Simulation summary

[r2SCAN meta-GGA] Y2Ni4ZnSi3 (yttrium nickel zinc silicide) in P-4m2, tetragonal: ρ = 6.25 g cm⁻³, decomposition energy (negative if stable) = -1 meV atom⁻¹, cohesive energy = 4.98 eV per atom, Fermi-level density of states = 0.55 per eV per atom